{"compound": "trigonal Nb₃Mn₅Co₃Al", "space_group": "#156", "method": "PBEsol", "remark": "without LO-TO splitting", "highest phonon wavenumber at q = 0 (without LO–TO splitting) [cm-1]": 372}
{"compound": "cubic PuAl₂", "space_group": "#227", "method": "r2SCAN", "remark": "not the ground state; doubtful; without LO-TO splitting", "highest phonon wavenumber at q = 0 (without LO–TO splitting) [cm-1]": 402}